compound; case; method; remark; base-10 logarithm of the per-site reverse rate constant in s⁻¹ at 300 °C and unit coverages
reaction HI* → H* + I* on Ru(0001) precovered with 1.3 dmpd per nm²; 1.59 nm² cell, dmpd: 2,4-dimethylpentadienyl; harmonic transition-state theory on RPBE//rev-vdW-DF2; the saddle is mainly another motion than the bond's breaking; -7.5